Calculated properties

* trigonal ordered HfS1.25Te0.75 [P3m1]: MN12-SX calculated energy gap 0.0 eV
* PdNi6Au2In3 [P3m1]: MS1 D(E) averaged from about 0.4 eV below to about 0.4 eV above EF 0.796 states/eV per atom